Computed values

tetragonal tin monoxide, freestanding sheet, 1 layer / optB88-vdW / theoretical smallest direct gap: 3.091 eV; vs measured: bulk SnO (P4/nmm): smallest direct gap = 2.27 eV
GeBi2Te4 in No. 166, freestanding sheet, 2 layers / optB86b-vdW / electron affinity: 4.38 eV
cristobalite-type germanium dioxide(0 0 1) surface in No. 92, 9.0 Å film / rSCAN (remark: doubtful: it includes the strain energy of another functional's geometry) / surface energy: 1.71 J/m²
Pb3S2Se in P-3m1, (10-10) surface, 7.3 Å film / RPBE / electron affinity: 3.98 eV
tantalum arsenide (TaAs) in No. 109, (1 1 0) surface plane, 6.1 Å film / DFT-PBEsol / theoretical band gap: 0.00 eV
HgZnTe2 in R3m / revPBE (remark: doubtful: so small a gap may close between the k-points) / theoretical band gap: 0.09 eV
fluorite-type CoSi2 in Fm-3m, (110) surface, 11.4 Å film / DFT-PBE / work function: 4.86 eV; vs measured: CoSi2 (Fm-3m): work function = 4.4 eV
MoWNbS6 in No. 8 / DFT (LDA) / density of states within about 0.2 eV of the Fermi level: 0.341 states/eV per atom
wurtzite gallium phosphide(11-20) surface in No. 186, 11.6 Å film / PBEsol+D3(BJ) / electron affinity: 3.89 eV; vs measured: GaP (zincblende, F-43m): electron affinity = 3.65 eV (300 K)
ZrHfSi2O8 in No. 119, Ti on the Si site (Ti_Si) (site 1 of 2), 1 in 6 / SevenNet-0 (machine-learned potential) / substitution energy: 0.13 eV
γ-magnesium hydride in No. 60, neutral missing Mg atom (v_Mg), 24-atom cell / DFT (r2SCAN) / mean outward shift of the defect site's first shell of neighbours: 0.287 Å / largest shift of a host atom: 2.609 Å
Nb2AsP(0 1 0) surface in No. 44, 3.4 Å film / DFT-PBEsol / mean distance to the nearest neighbour: 2.429 Å / distance between the film's outermost nuclei: 4.778 Å / shortest distance between two atoms: 2.394 Å
kotulskite (palladium monotelluride) in No. 194, (11-20) surface plane, 10.5 Å film / DFT-PBE / surface energy: 0.48 J/m²
InAlN2 in No. 160 / HSE06@PBE / theoretical widest gap near the Fermi level: 1.920 eV / theoretical gap between filled and empty levels: 1.920 eV; vs measured: Al0.5In0.5N (alloy, wurtzite, P63mc): optical gap = 2.56 eV (film, sputtered on sapphire, degenerate n-type 10^20-10^21 cm-3, Burstein-Moss shifted)
Al3Ga5N8 in No. 156, Hg on the Ga site (Hg_Ga) (site 2 of 5), 1 in 15 / DFT-PBE (remark: doubtful: the moment doesn't fit the electron count, so bands are partly filled on this k-mesh) / theoretical widest gap near the Fermi level: 1.464 eV / theoretical gap between filled and empty levels: 0.000 eV
CrKSbAsS7 in No. 1 / DFT-PBEsol / formation energy: -0.37 eV per atom